DFT results

Ca6Ag2Ga [Fmmm] / r2SCAN / heat of formation: -0.3 eV/atom
Ca2Au5Si [I4mm, No. 107] / r2SCAN / heat of formation: -0.5 eV/atom
Na2SnSiO4(CO3) [P21/m] / r2SCAN / heat of formation: -2.1 eV/atom
Ti3Ni4Zn [R-3m] / r2SCAN / heat of formation: -0.4 eV/atom
Ag2HgSnF8 [P2/m, No. 10] / r2SCAN / heat of formation: -1.9 eV/atom
Mg3Rh4In [R-3m, No. 166] / r2SCAN / heat of formation: -0.5 eV/atom
Y4Rh7Sb6 [Im-3m] / r2SCAN / heat of formation: -1.0 eV/atom
ZrCoRhSn [F-43m, No. 216] / r2SCAN / heat of formation: -0.6 eV/atom
CaAg2Au2 [I4/mmm, No. 139] / r2SCAN / heat of formation: -0.4 eV/atom
Ce5PaN6 [C2/m, No. 12] / r2SCAN / heat of formation: -1.7 eV/atom
Ba8P3N [C222, No. 21] / r2SCAN+rVV10 / heat of formation: -0.9 eV/atom
Ac2AgSbO6 [C2/m, No. 12] / r2SCAN / heat of formation: -2.5 eV/atom
Pt4Ag5 [Cm] / r2SCAN / heat of formation: 0.0 eV/atom
RbCa(CO3)2 [C2/c, No. 15] / r2SCAN / heat of formation: -1.9 eV/atom
double perovskite Ba2CdWO6 [Fm-3m] / r2SCAN / heat of formation: -2.6 eV/atom
K3PmTm2O6 [C2/m, No. 12] / r2SCAN / heat of formation: -3.0 eV/atom
Cs2KIF8 [I-4m2, No. 119] / r2SCAN / heat of formation: -2.3 eV/atom
BaRhSn4 [Cmcm, No. 63] / r2SCAN / heat of formation: -0.5 eV/atom
Hf5ZnSb3 [P63/mcm, No. 193] / r2SCAN / heat of formation: -0.6 eV/atom
LaMgZnGa2 [I-4m2] / r2SCAN / heat of formation: -0.5 eV/atom
MgRuNbO6 [P42nm, No. 102] / r2SCAN / heat of formation: -2.2 eV/atom
LiTl3In2I6 [C2/m, No. 12] / r2SCAN+rVV10 / heat of formation: -0.7 eV/atom
La2AgSnSe5 [Cmc21, No. 36] / r2SCAN+rVV10 / heat of formation: -1.4 eV/atom
CrHCl4 [C2/c, No. 15] / r2SCAN+U+rVV10 / heat of formation: -1.1 eV/atom
K2LiFeH6 [P-3m1, No. 164] / r2SCAN / heat of formation: -0.3 eV/atom
Ca2LuSbO6 [C2/m, No. 12] / r2SCAN / heat of formation: -2.9 eV/atom
La8Cu2Au [C2/m, No. 12] / r2SCAN / heat of formation: -0.2 eV/atom
C13H13BrCuN2O2 [P-1, No. 2] / r2SCAN+rVV10 / heat of formation: -0.2 eV/atom
Ca6HfO8 [Fm-3m, No. 225] / r2SCAN / heat of formation: -3.4 eV/atom
SrPdPt [Imma, No. 74] / r2SCAN / heat of formation: -0.8 eV/atom
LiAg2Ge [Fm-3m, No. 225] / r2SCAN / heat of formation: -0.1 eV/atom
Cs2KPa2O7 [I4/mmm, No. 139] / r2SCAN / heat of formation: -2.9 eV/atom